Calculated properties

| Compound | Symmetry | Functional | Remark | Result |
|---|---|---|---|---|
| K6O4Sr | P63mc | r2SCAN shifted to the HSE06 gap | - | long-wavelength index of refraction 1.70; electronic contribution to the dielectric constant 2.89; optical constant n at 589 nm 1.74; long-wavelength refractive-index anisotropy 0.003; birefringence (λ = 589 nm) 0.004; Vd 21 |
| CaCl3Tl | Cmcm | r2SCAN+rVV10 shifted to the HSE06 gap | - | direct absorption onset at α = 1 μm⁻¹ 5.29 eV; calculated E_onset − Eg 0.25 eV; direct absorption onset at α = 10 μm⁻¹ 5.74 eV; α_dir(589 nm) 0.00 per μm; photovoltaic efficiency limit of a 0.5 μm film from direct optical transitions 0.0 % |
| Rb3Cu2NiBr8 | P21/m | HSE06 | - | maximum absolute local magnetic moment on Ni (atomic-sphere integration) 1.62 μB; maximum absolute local magnetic moment on Cu (atomic-sphere integration) 0.28 μB |
| GdO6RuSr2 | C2/m | r2SCAN | - | mean Bader basin volume V_Bader of Sr 16.8 Å^3; mean Bader basin volume V_Bader of Gd 13.8 Å^3; mean Bader basin volume V_Bader of Ru 9.7 Å^3; mean Bader basin volume V_Bader of O 13.7 Å^3 |
| C14H14O4 | P-1 | r2SCAN+rVV10 | - | minimum hydrogen–oxygen bond distance d_min 1.01 angstrom; minimum carbon–hydrogen bond distance d_min 1.08 angstrom; minimum carbon–oxygen bond distance d_min 1.24 angstrom; C–C nearest-neighbor distance 1.34 angstrom |
| Ca2NZn | Cmcm | r2SCAN | - | ρλ along the worst axis 430 ×10⁻¹⁶ Ω m² |
| Ti4Ru3Rh | Pmmm | r2SCAN | - | imaginary dielectric function ε2 (interband only) at 3 eV 29; imaginary dielectric function ε2 (interband only) at 5 eV 15 |
| F6Sn2V | P-3m1 | r2SCAN+U | - | minimum tin–fluorine bond distance d_min 2.10 angstrom; minimum vanadium–fluorine bond distance d_min 2.11 angstrom |
| Ca2Ru2As2N | C2/m | r2SCAN | - | reflectivity at 450 nm 40 %; reflectivity at 550 nm 48 %; reflectivity at 633 nm 48 %; reflectivity at 650 nm 49 % |
| Au2F7Na | C2/c | r2SCAN | - | b-axis electron effective mass 5.9 m_e; electron effective mass m* along a direction tilted 17° from the reciprocal axis a* 6.1 m_e; me* at 17° from c 9.2 m_e |
| TiZn17Zr | R3m | r2SCAN | - | volume per atom 15 Å3/atom |
| Ir3Rh2Sr | P6/mmm | r2SCAN | metallic, and in good metals electrons carry most of the heat | Pugh ratio (K/G) 2.36; longitudinal acoustic velocity 4.80 km/s; transverse elastic wave velocity vt 2.50 km/s; Debye sound velocity vD 2.80 km/s; Debye temperature (ΘD) 320 K; minimum lattice thermal conductivity κ_min 0.81 W/(m·K) |